First-principles data

Crystal & Space group & Case & Method & Remark & Result \\
\hline
InGa₄P₅ & Cm & keeping the InGa₄As₅ lattice & DFT-PBEsol & - & hole effective mass mh* harmonically averaged over directions 0.115 mₑ \\
PbMgS₂ & P3m1 & external pressure of 2 GPa & optB86b-vdW & - & hole effective mass mh* harmonically averaged over directions 0.613 mₑ \\
Ag₆AsPS₆ & R3 & external pressure of 1 GPa & DFT-PBEsol & - & hole effective mass mh* harmonically averaged over directions 0.465 mₑ \\
CdZnTe2 & P-4m2 & - & GLLB-SC & - & hole effective mass mh* harmonically averaged over directions 0.205 mₑ \\
In₂GaAl₂N₅ & I4̄m2 & - & DFT-r2SCAN & - & hole effective mass mh* harmonically averaged over directions 0.447 mₑ; Hill shear modulus 87.19 GPa; VRH Young's modulus 224.6 GPa; c11 326.8 GPa; c12 60.11 GPa \\
SrO₂ & C2/c & - & DFT-HSE06 & doubtful: the differences between the cells may be largely numerical noise or rounding & hole effective mass mh* harmonically averaged over directions 1.610 mₑ \\
MgSiO₃ post-perovskite & Cmcm & uniaxial strain ∥ [100]: +2.4% & r2SCAN+D3(BJ) & doubtful & hole effective mass mh* harmonically averaged over directions 1.557 mₑ \\
Cd₃ZnSTe₃ & R3m & - & DFT-r2SCAN & - & hole effective mass mh* harmonically averaged over directions 0.229 mₑ; median optical transition energy 4.807 eV \\
FeC4O4 & Ibam & +2% uniaxial strain along [100], other dimensions held & rev-vdW-DF2 & - & hole effective mass mh* harmonically averaged over directions 2.477 mₑ; energy relative to the unstrained structure -0.003 meV per atom; uniaxial stress σ (positive in tension) 0.378 GPa \\
CsRbZnFeH6 & P3m1 & - & DFT-r2SCAN & doubtful & hole effective mass mh* harmonically averaged over directions 8.584 mₑ \\
W3MoS8 & Imm2 & at 2 GPa & DFT (LDA) & - & hole effective mass mh* harmonically averaged over directions 0.573 mₑ \\
C18H10I2O2S2 & P21/c & - & r2SCAN+D3(BJ) & doubtful & hole effective mass mh* harmonically averaged over directions 6.198 mₑ \\
Mg₂HgZnSe₃S & Cm & external pressure of 1.5 GPa & DFT-PBEsol & - & hole effective mass mh* harmonically averaged over directions 0.315 mₑ \\
LaBiAl₂O₆ & P4/mmm & - & DFT-r2SCAN & doubtful & hole effective mass mh* harmonically averaged over directions 1.232 mₑ \\
CaMgPH & P63mc & - & DFT-PBEsol & - & hole effective mass mh* harmonically averaged over directions 0.501 mₑ \\
CsCrTe₂ & R3m & (0001) biaxial strain, ε = -1% & DFT-PBEsol & - & hole effective mass mh* harmonically averaged over directions 0.492 mₑ; highest spin magnetic moment among all atomic sites 3.056 Bohr magnetons; magnetocrystalline anisotropy K per atom (K > 0 for an easy axis) 0.083 meV per atom; uniaxial magnetocrystalline anisotropy constant Ku (positive for easy axis) 0.436 MJ/m³; orbital contribution to the magnetic moment of the most magnetic element 0.039 Bohr magnetons; energy relative to the unstrained structure 1.470 meV per atom \\
C₁₄H₁₀Ga₂Cl₄O₄ & P1̄ & - & r2SCAN+D3(BJ) & doubtful & hole effective mass mh* harmonically averaged over directions 6.978 mₑ \\
Al₂SiO₅ & Pnnm & - & DFT-PBEsol & - & hole effective mass mh* harmonically averaged over directions 3.055 mₑ; median optical transition energy 12.54 eV \\
C₁₀H₁₀Br₂N₂Pd & C2/m & -3% equibiaxial strain in (100), other strain components zero & rVV10 & doubtful & hole effective mass mh* harmonically averaged over directions 2.775 mₑ \\
CsY₂TlS₄ & P6̄m2 & - & DFT-r2SCAN & - & hole effective mass mh* harmonically averaged over directions 0.834 mₑ \\
HfTiSnS₆ & P3m1 & - & r2SCAN+rVV10 & - & hole effective mass mh* harmonically averaged over directions 0.933 mₑ \\
Sc₃Y₂Ga₂N₇ & R3m & (0001) biaxial strain, ε = +1.2% & EV93 & - & hole effective mass mh* harmonically averaged over directions 0.545 mₑ \\
cubic spinel Ge₃N₄ & - & - & AK13 & doubtful & hole effective mass mh* harmonically averaged over directions 1.017 mₑ \\
C7H8S & P21 & at 4 GPa & DFT (LDA) & - & hole effective mass mh* harmonically averaged over directions 9.165 mₑ \\
Mg₂PbZnS₄ & P3m1 & keeping the Mg₂HgZnS₄ lattice & DFT (LDA) & doubtful & hole effective mass mh* harmonically averaged over directions 1.176 mₑ \\
Cs₃K₂AgSb₂ & R3̄m & -3.6% equibiaxial strain in (101̄0), other strain components zero & AM05 & - & hole effective mass mh* harmonically averaged over directions 1.065 mₑ \\
Sr₃Sc₂O₆ & I4/mmm & shear strain of +6.75% between the [100] and [001] directions & r2SCAN+rVV10 & - & hole effective mass mh* harmonically averaged over directions 1.300 mₑ \\
Li₂MgSnS₄ & I4̄ & - & DFT (LDA) & - & hole effective mass mh* harmonically averaged over directions 0.720 mₑ \\
Ge₃Cl₈ & F4̄3c & external pressure of 6 GPa & PBEsol+D3(BJ) & doubtful & hole effective mass mh* harmonically averaged over directions 5.822 mₑ \\
Sc3InGaN5 & Imm2 & - & mBJ & - & hole effective mass mh* harmonically averaged over directions 0.531 mₑ \\
Hf₃SnS₇Se & P3m1 & - & DFT (LDA) & - & hole effective mass mh* harmonically averaged over directions 0.267 mₑ \\
LiSb3O8 & C2/m & - & DFT-PBEsol & doubtful & hole effective mass mh* harmonically averaged over directions 1.643 mₑ \\